DFT results

DFT-PBEsol gives Ge substituting for Al (next to 4 Al, 4 Nb and 4 Ti) in Ti3NbMoAl3 (P4mm) (1 in 12) a density of states within about 0.4 eV of the Fermi energy of 0.914 states/eV per atom.